C14H24Pb2 (#12) was studied in TASK, where its theoretical energy gap equals 5.16 eV.

silver indium selenide (#166) (+2% [11-20] uniaxial strain, lateral dimensions fixed) was studied in GGA-PBEsol, where its density of states N(E) averaged over approximately EF ± 0.2 eV equals 0.373 states/eV per atom, its Fermi-surface average of vF equals 4.626 10⁵ m/s, its energy relative to the unstrained structure equals 2.566 meV/atom and its uniaxial stress (tension positive) equals 2.119 GPa.

Within PET-OMat-S (machine-learned potential), Y2Pt10Zn3Ga (Amm2) is found to have a Hill shear modulus of 65.25 GPa, an isotropic Young's modulus in the Voigt–Reuss–Hill (VRH) scheme of 173.7 GPa, a polycrystalline Poisson's ratio ν (Hill average) of 0.331, a longitudinal sound velocity vl (polycrystalline) of 4.095 km/s, an aggregate shear-wave velocity VS of 2.059 km/s and a ΘD (elastic) of 272.0 K.

H8Ni3P2O12 (P21/c) was studied in HSE, where its maximum site-projected spin moment equals 1.773 μB.

Within r2SCAN-L, strontium metaborate (#66) (at the lattice parameters of CaB2O4) is found to have a harmonic average of the effective mass of holes over crystal directions of 1.449 m_0 and a median photon energy of the optical transitions of 14.13 eV.

Within MACE-MPA-0 (machine-learned potential), Mg5Ir6Al (#71) is found to have a mean atomic volume of 15.0 A^3/atom.

Within HSE, Mn2NiSn (P4/mmm) is found to have a formation energy per atom of -0.15 eV atom⁻¹.

Within GGA-PBEsol, Ba2In7Sn (#115) (-1% [110] uniaxial strain) is found to have an energy relative to the unstrained structure of 0.477 meV/atom and a uniaxial stress (tension positive) of -0.501 GPa.